Crystal & System & Functional & Remark & Activation energy for reaction out of the adsorbed state from the Arrhenius equation at 250 °C [eV] & Decadic logarithm of the rate coefficient in s⁻¹ for reaction out of the adsorbed state at 250 °C & log10 of the backward rate constant (s⁻¹) at 250 °C & Base-10 logarithm of the reactive sticking coefficient, 250 °C \\
\hline
amorphous SiO2 with 4.1 OH per nm² & reaction O-H* + HfCp(NMe2)3 → O-Hf(C5H5)(NMe2)2* + HNMe2 (HfCp(NMe2)3 = (cyclopentadienyl)tris(dimethylamido)hafnium) at a full inhibitor layer of bis(dimethylamino)dimethylsilane (bound by SiMe2(NMe2)2 + H* → SiC4H12N* + C2H7N; 2.1 per nm²), less one molecule per cell,, 1.45 nm² cell, gas at 10 Pa & transition-state theory on optB88-vdW//r2SCAN+rVV10 & not checked against measurements; one patch of a glass that a learned potential made; the reference layer relaxed to a lower form; the slab has a lower form; with estimated vibrations & 0.09 & 11.4 & 5.3 & 0.0 \\
amorphous Si3N4 surface with 4.3 NH2 nm⁻² and 4.3 NH nm⁻² & reaction N-H* + HfCp(NMe2)3 → N-Hf(C5H5)(NMe2)2* + HNMe2 (HfCp(NMe2)3 = (cyclopentadienyl)tris(dimethylamido)hafnium) at a full inhibitor layer of trichloro(propyl)silane (bound by Si(nPr)Cl3 + H* → SiC3H7Cl2* + HCl; 2.6 per nm²), less one molecule per cell,, in-plane cell area 1.16 nm², pressure of the gas 10 Pa & transition-state theory on HSE06-D3(BJ)//r2SCAN+rVV10 & not checked against measurements; its edge-sharing tetrahedra may be unusually reactive; one patch of a glass that a learned potential made; the slab has a lower form; with estimated vibrations & 1.78 & -8.8 & 10.4 & -21.4 \\